Relaxed structures from a DFT study of BCl3 adsorbed on hydroxylated α-Al2O3(1-102), with 4.1 terminal OH and 4.1 bridging OH per nm²

They can include metastable forms and reference structures, such as a clean host or a free molecule. Learned potentials proposed many of the starting structures, and made any amorphous part.

A slab (Al60BCl3H20O100), relaxed in r2SCAN+rVV10 with the first 65 atoms held:
184
Lattice="10.7983 0 0 0.6738 11.2722 0 0 0 34" pbc="T T F"
H 9.309 0.597 5
H 5.128 2.852 5.002
H 0.938 5.106 5
H 7.551 7.364 5.001
H 3.372 9.616 5.002
O 9.184 0.006 5.743
O 5 2.26 5.744
O 0.815 4.515 5.743
O 7.428 6.771 5.744
O 3.245 9.024 5.744
H 6.199 1.309 6.363
H 2.016 3.564 6.362
H 8.631 5.818 6.363
H 4.444 8.073 6.362
H 11.059 10.328 6.363
O 6.59 0.655 7.027
O 2.405 2.909 7.026
O 9.019 5.164 7.027
O 4.834 7.418 7.027
O 0.65 9.673 7.026
O 1.938 0.255 7.116
O 8.552 2.51 7.116
O 4.368 4.764 7.116
O 10.981 7.018 7.116
O 6.796 9.273 7.116
Al 8.48 0.653 7.254
Al 4.296 2.907 7.255
Al 10.91 5.162 7.255
Al 6.725 7.416 7.255
Al 2.541 9.671 7.255
Al 1.013 1.689 7.575
Al 7.627 3.944 7.575
Al 3.443 6.198 7.575
Al 10.056 8.452 7.575
Al 5.872 10.707 7.576
O 10.252 0.896 8.113
O 4.387 1.123 8.067
O 6.068 3.151 8.114
O 0.202 3.378 8.067
O 1.883 5.405 8.114
O 6.816 5.633 8.067
O 8.497 7.659 8.114
O 2.631 7.887 8.067
O 4.312 9.914 8.114
O 9.245 10.141 8.067
Al 2.867 0.288 8.807
Al 9.481 2.543 8.807
Al 5.297 4.797 8.807
Al 1.112 7.052 8.807
Al 7.726 9.306 8.807
Al 6.195 1.466 8.877
Al 2.01 3.721 8.877
Al 8.624 5.976 8.878
Al 4.439 8.23 8.877
Al 11.053 10.484 8.877
O 7.992 1.322 9.22
O 1.819 1.793 9.235
O 3.807 3.576 9.22
O 8.433 4.047 9.235
O 10.421 5.831 9.22
O 4.249 6.301 9.235
O 6.236 8.085 9.22
O 10.862 8.556 9.235
O 2.051 10.34 9.22
O 6.678 10.811 9.236
O 10.092 2.152 10.543
O 5.915 4.409 10.537
O 1.725 6.664 10.537
O 8.343 8.917 10.538
O 4.154 11.173 10.534
O 5.493 1.724 10.556
O 1.304 3.976 10.558
O 7.924 6.229 10.559
O 3.737 8.486 10.555
O 10.35 10.739 10.562
Al 8.589 0.93 10.904
Al 1.1 2.062 10.931
Al 4.402 3.182 10.901
Al 7.725 4.312 10.934
Al 11.014 5.433 10.903
Al 3.534 6.567 10.929
Al 6.835 7.685 10.9
Al 10.15 8.821 10.93
Al 2.647 9.943 10.9
Al 5.962 11.078 10.928
O 7.098 0.094 11.626
O 1.229 0.349 11.612
O 2.909 2.351 11.626
O 7.849 2.603 11.622
O 9.528 4.599 11.637
O 3.66 4.857 11.607
O 5.345 6.856 11.626
O 10.272 7.112 11.612
O 1.155 9.114 11.636
O 6.092 9.366 11.607
Al 3.035 0.644 12.306
Al 6.352 1.773 12.335
Al 9.652 2.893 12.34
Al 2.169 4.029 12.338
Al 5.476 5.145 12.309
Al 8.784 6.275 12.348
Al 1.283 7.396 12.311
Al 4.603 8.532 12.332
Al 7.896 9.655 12.305
Al 11.211 10.792 12.34
O 4.843 0.541 12.694
O 9.451 0.972 12.701
O 0.661 2.797 12.714
O 5.262 3.23 12.678
O 7.284 5.045 12.711
O 1.077 5.483 12.683
O 3.093 7.307 12.698
O 7.697 7.737 12.683
O 9.705 9.565 12.715
O 3.513 9.992 12.674
O 2.324 0.91 14
O 6.942 1.371 14.01
O 2.763 3.638 14.013
O 4.755 5.418 13.995
O 9.386 5.884 14.026
O 0.567 7.672 14.001
O 5.197 8.141 14.012
O 7.186 9.922 13.998
O 1.021 10.402 14.029
O 8.965 3.143 14.055
Al 5.458 0.147 14.417
Al 8.737 1.255 14.38
Al 1.275 2.425 14.448
Al 4.552 3.498 14.354
Al 0.378 5.726 14.371
Al 3.709 6.916 14.428
Al 6.988 7.985 14.36
Al 10.299 9.14 14.432
Al 2.847 10.245 14.354
Al 7.914 4.642 14.453
O 4.682 1.804 15.109
O 7.121 6.311 15.129
O 2.938 8.565 15.121
O 10.558 1.549 15.217
O 6.363 3.827 15.161
O 0.509 4.054 15.156
O 2.187 6.088 15.153
O 8.794 8.338 15.174
O 4.621 10.589 15.156
O 9.558 10.829 15.177
Al 3.132 1.014 15.665
Al 5.564 5.516 15.659
Al 1.383 7.764 15.66
Al 7.972 10.024 15.659
Al 9.778 3.254 15.828
Al 11.389 11.041 15.833
Al 6.397 2.054 15.96
Al 2.284 4.315 16
Al 8.888 6.547 15.999
Al 4.706 8.801 15.993
O 6.375 0.188 16.114
O 2.216 2.451 16.119
O 8.8 4.706 16.131
O 4.636 6.951 16.115
O 11.248 9.206 16.118
O 8.275 2.031 16.184
O 4.17 4.301 16.2
O 10.786 6.555 16.214
O 6.593 8.806 16.214
O 2.429 11.053 16.185
H 8.478 1.423 16.909
H 4.555 3.652 16.877
H 0.415 5.919 16.884
H 6.994 8.155 16.88
H 2.823 10.417 16.879
O 5.727 2.696 17.481
O 1.651 5.055 17.492
O 8.195 7.231 17.496
O 3.986 9.486 17.472
O 10.116 0.147 17.621
H 10.548 10.549 17.978
Cl 10.345 2.859 18.162
H 5.635 2.151 18.262
H 1.485 4.495 18.252
H 8.093 6.677 18.271
H 3.904 8.998 18.291
B 10.513 1.009 18.761
Cl 1.433 0.738 19.289
Cl 9.296 0.76 20.099

A slab (Al60BCl3H20O100), relaxed in r2SCAN+rVV10 with the first 65 atoms held:
184
Lattice="10.7983 0 0 0.6738 11.2722 0 0 0 34" pbc="T T F"
H 9.309 0.597 5
H 5.128 2.852 5.002
H 0.938 5.106 5
H 7.551 7.364 5.001
H 3.372 9.616 5.002
O 9.184 0.006 5.743
O 5 2.26 5.744
O 0.815 4.515 5.743
O 7.428 6.771 5.744
O 3.245 9.024 5.744
H 6.199 1.309 6.363
H 2.016 3.564 6.362
H 8.631 5.818 6.363
H 4.444 8.073 6.362
H 11.059 10.328 6.363
O 6.59 0.655 7.027
O 2.405 2.909 7.026
O 9.019 5.164 7.027
O 4.834 7.418 7.027
O 0.65 9.673 7.026
O 1.938 0.255 7.116
O 8.552 2.51 7.116
O 4.368 4.764 7.116
O 10.981 7.018 7.116
O 6.796 9.273 7.116
Al 8.48 0.653 7.254
Al 4.296 2.907 7.255
Al 10.91 5.162 7.255
Al 6.725 7.416 7.255
Al 2.541 9.671 7.255
Al 1.013 1.689 7.575
Al 7.627 3.944 7.575
Al 3.443 6.198 7.575
Al 10.056 8.452 7.575
Al 5.872 10.707 7.576
O 10.252 0.896 8.113
O 4.387 1.123 8.067
O 6.068 3.151 8.114
O 0.202 3.378 8.067
O 1.883 5.405 8.114
O 6.816 5.633 8.067
O 8.497 7.659 8.114
O 2.631 7.887 8.067
O 4.312 9.914 8.114
O 9.245 10.141 8.067
Al 2.867 0.288 8.807
Al 9.481 2.543 8.807
Al 5.297 4.797 8.807
Al 1.112 7.052 8.807
Al 7.726 9.306 8.807
Al 6.195 1.466 8.877
Al 2.01 3.721 8.877
Al 8.624 5.976 8.878
Al 4.439 8.23 8.877
Al 11.053 10.484 8.877
O 7.992 1.322 9.22
O 1.819 1.793 9.235
O 3.807 3.576 9.22
O 8.433 4.047 9.235
O 10.421 5.831 9.22
O 4.249 6.301 9.235
O 6.236 8.085 9.22
O 10.862 8.556 9.235
O 2.051 10.34 9.22
O 6.678 10.811 9.236
O 10.098 2.155 10.535
O 5.91 4.403 10.539
O 1.726 6.665 10.534
O 8.339 8.918 10.537
O 4.156 11.173 10.54
O 5.492 1.719 10.561
O 1.308 3.977 10.557
O 7.919 6.229 10.557
O 3.737 8.487 10.557
O 10.352 10.74 10.556
Al 8.589 0.924 10.9
Al 1.109 2.058 10.931
Al 4.4 3.176 10.902
Al 7.719 4.312 10.93
Al 11.018 5.436 10.9
Al 3.534 6.568 10.929
Al 6.828 7.686 10.901
Al 10.149 8.826 10.929
Al 2.652 9.948 10.904
Al 5.961 11.077 10.93
O 7.097 0.096 11.636
O 1.236 0.35 11.619
O 2.914 2.345 11.632
O 7.846 2.601 11.611
O 9.526 4.605 11.628
O 3.66 4.854 11.609
O 5.34 6.852 11.626
O 10.272 7.114 11.609
O 1.159 9.115 11.629
O 6.088 9.366 11.608
Al 3.037 0.638 12.334
Al 6.355 1.769 12.341
Al 9.659 2.894 12.305
Al 2.165 4.028 12.338
Al 5.465 5.14 12.309
Al 8.782 6.282 12.337
Al 1.283 7.405 12.309
Al 4.595 8.537 12.339
Al 7.897 9.651 12.307
Al 11.221 10.786 12.343
O 4.85 0.544 12.719
O 9.456 0.974 12.674
O 0.668 2.792 12.703
O 5.266 3.222 12.695
O 7.273 5.048 12.707
O 1.076 5.488 12.677
O 3.089 7.304 12.698
O 7.692 7.736 12.68
O 9.705 9.561 12.703
O 3.513 9.997 12.69
O 2.363 0.905 14.045
O 6.966 1.393 14.026
O 8.941 3.163 13.998
O 2.764 3.636 14.011
O 4.75 5.399 14.002
O 9.373 5.888 14.021
O 0.563 7.674 14.002
O 5.193 8.128 14.007
O 7.174 9.912 13.999
O 1.018 10.402 14.024
Al 5.42 0.106 14.44
Al 8.782 1.224 14.351
Al 1.303 2.387 14.436
Al 4.544 3.475 14.37
Al 7.898 4.667 14.432
Al 0.37 5.759 14.354
Al 3.697 6.919 14.428
Al 6.98 7.992 14.357
Al 10.32 9.171 14.434
Al 2.823 10.277 14.387
O 0.494 4.073 15.104
O 7.122 6.31 15.125
O 2.931 8.568 15.123
O 9.546 10.817 15.115
O 10.559 1.573 15.161
O 4.713 1.819 15.183
O 6.373 3.828 15.208
O 2.169 6.094 15.156
O 8.786 8.337 15.174
O 4.61 10.572 15.197
Al 5.562 5.53 15.642
Al 9.759 3.264 15.652
Al 1.376 7.779 15.678
Al 7.991 10.012 15.658
Al 3.153 1.018 15.833
Al 6.511 1.99 15.835
Al 2.217 4.322 15.959
Al 8.887 6.555 15.997
Al 4.67 8.787 16.013
Al 11.318 11.057 15.988
O 6.398 0.174 16.089
O 2.177 2.476 16.108
O 8.813 4.687 16.132
O 4.633 6.941 16.1
O 11.233 9.207 16.12
O 8.365 2.042 16.204
O 4.12 4.341 16.19
O 10.769 6.56 16.216
O 6.57 8.812 16.234
O 2.392 11.053 16.236
H 8.768 1.37 16.865
H 0.363 5.91 16.889
H 6.959 8.158 16.894
H 2.762 10.369 16.892
H 4.281 3.882 17.033
O 9.902 0.459 17.471
O 1.534 4.965 17.473
O 8.161 7.194 17.493
O 3.791 9.268 17.487
O 6.115 2.534 17.621
H 6.856 3.057 17.958
Cl 4.024 0.818 18.125
H 1.563 4.455 18.283
H 8.183 6.723 18.325
H 4.212 9.421 18.332
H 10.456 11.195 18.255
B 5.25 2.139 18.744
Cl 4.285 3.634 19.283
Cl 6.23 1.431 20.101
